Task: estimate the r²SCAN result for wadsleyite (magnesium orthosilicate) (#74).
Answer: hole Fröhlich coupling constant 7.69

Q: What does r²SCAN give for AgAuSe (C2/m)?
A: The principal EFG component V$_{zz}$ at the Au site is -35.7 ×10²¹ V/m², the η$_{Q}$(Au) is 0.19, the unsigned quadrupole coupling constant (QCC) of Au is 472 MHz and the highest ν$_{NQR}$(Au) is 237 MHz.

Task: estimate the r²SCAN result for Ca$_{2}$IrCuGa (#44).
Answer: unsigned quadrupole coupling constant (QCC) of Ir 452 MHz and highest ν$_{NQR}$(Ir) 246 MHz

Task: estimate the r2SCAN+SOC result for holes in alpha-iron tetraphosphide (remark: The undoped crystal's own electrons and holes change the coefficient by 10 μV/K or more up to 10¹⁸ per cm³ at 900 K, and the second set's often at heavier doping and lower temperature too. Those values hang on the gap, and on giving electrons and holes the same relaxation time. r2SCAN usually makes a gap too narrow).
Answer: 300 K Seebeck coefficient when doped to 1e+21 carriers per cubic centimeter 92 μV/K

Q: What does r2SCAN+rVV10 give for a Bi$_{2}$Ir$_{2}$O$_{7}$(100) (Fd$\bar{3}$m)/NiSi$_{3}$P$_{4}$(100) (I$\bar{4}$2m) junction?
A: The interface dipole potential step ΔV is -0.69 eV.

Q: What does r²SCAN give for Ba$_{2}$Au$_{5}$Si$_{2}$ (#123)?
A: The light transmittance τ$_{v}$ of a 10 nm layer is 40 %.

Q: What does r²SCAN give for the 197Au Mössbauer spectrum of AuSn2Sr2Zn (P-6m2)?
A: The Au quadrupole splitting is 2.82 mm/s, the principal EFG component V$_{zz}$ at the Au site is 26.6 ×10²¹ V/m² and the η$_{Q}$(Au) is 0.00.

Task: estimate the r2SCAN+U result for Ca$_{2}$VO$_{4}$ (#55).
Answer: magnetic transition temperature (MFA) 49 K and Curie–Weiss θ 49 K

Task: estimate the r²SCAN result for Ba2Ir2In (Immm).
Answer: principal EFG component V$_{zz}$ at the Ir site -12.0 ×10²¹ V/m² and η$_{Q}$(Ir) 0.87

Q: What does HSE06 give for Ba3Sr2As3 (P63/mcm)?
A: The computed VBM–CBM gap is 0.76 eV.

Task: estimate the r2SCAN+SOC result for cubic double perovskite barium yttrium ruthenate.
Answer: m$_{orb}$(Ru) for M ∥ c -0.015 μ_B and local orbital moment on Ru for spin quantisation along the a axis -0.014 μ_B

Task: estimate the r²SCAN result for the 193Ir Mössbauer spectrum of Y$_{2}$IrAuGa$_{4}$ (#38).
Answer: Ir quadrupole splitting 1.91 mm/s, principal EFG component V$_{zz}$ at the Ir site 12.1 ×10²¹ V/m² and η$_{Q}$(Ir) 0.34

Task: estimate the r²SCAN result for NaZn13-type LaCo$_{13}$.
Answer: lowest plasmon energy ħω_pl 9.48 eV

Q: What does r2SCAN+SOC give for tetragonal MnCuAs (P4/nmm)?
A: The m$_{orb}$(Mn) for M ∥ c is 0.017 μ_B and the local orbital moment on Mn for spin quantisation along the a axis is 0.014 μ_B.

Task: estimate the r2SCAN+rVV10 shifted to the HSE06 gap result for (C$_{6}$H$_{4}$O$_{2}$)(C$_{6}$I$_{2}$F$_{4}$) (#2).
Answer: α$_{dir}$(589 nm) 3.5 per μm

Q: What does r2SCAN+SOC give for Sc$_{4}$Co$_{3}$Zn (#123)?
A: The MAE density is -0.032 MJ/m³ and the MAE is -0.0088 meV per magnetic atom.

Q: What does r2SCAN+rVV10 give for a Si(111) (Fd$\bar{3}$m)/Cu$_{2}$MgSiSe$_{4}$(010) (Pmn2$_{1}$) junction?
A: The work of separation per unit area is 1.11 J m-2 and the interface dipole potential step ΔV is 0.40 eV.

Task: estimate the r2SCAN+SOC result for Sc2Co2Si (C2/c).
Answer: MAE density 0.027 MJ/m³ and MAE 0.0063 meV per magnetic atom

Q: What does r²SCAN give for MnAuAl$_{2}$ (#123)?
A: The unsigned quadrupole coupling constant (QCC) of Au is 47.5 MHz and the highest ν$_{NQR}$(Au) is 23.8 MHz.

Q: What does r²SCAN give for Sr3Ru(CN)3 (P63/m)?
A: The n(Ru 4d) per atom summed over filled states is 7.4, the VBM-referenced center of mass of the occupied Ru 4d partial DOS is -2.25 eV, the n(C 2p) per atom summed over filled states is 2.8, the VBM-referenced center of mass of the occupied C 2p partial DOS is -5.48 eV, the n(N 2p) per atom summed over filled states is 4.0 and the VBM-referenced center of mass of the occupied N 2p partial DOS is -4.99 eV.

Q: What does r²SCAN give for Ca3Ga2Si3O12 (Ia-3d) (at 300 K)?
A: The frequency at which the normalised accumulated lattice thermal conductivity reaches 50% is 65 cm⁻¹ and the frequency at which the normalised accumulated lattice thermal conductivity reaches 90% is 199 cm⁻¹.

Q: What does r2SCAN with HSE06 band edges give for W at the Sb position in LaSbO$_{4}$ (lanthanum orthoantimonate) (#14) (remark: further charges may be stable)?
A: The spectral width of the emission at T = 300 K (h⁺ capture, initial q = -1) is 0.80 eV.

Task: estimate the r2SCAN+SOC result for VMoCo$_{6}$ (#123).
Answer: MAE density 0.063 MJ/m³, MAE 0.0049 meV per magnetic atom, magnetic anisotropy field H$_{K}$ 0.43 T, magnetic hardness parameter 0.77 and upper bound on (BH)_max 27 kJ/m³

Task: estimate the r2SCAN+SOC result for CaMnO$_{2}$ (#166).
Answer: Mn orbital magnetic moment (spin quantization axis along [0.50 1 −0.03]) 0.002 μ_B and orbital magnetic moment of manganese with spins along [122] 0.002 μ_B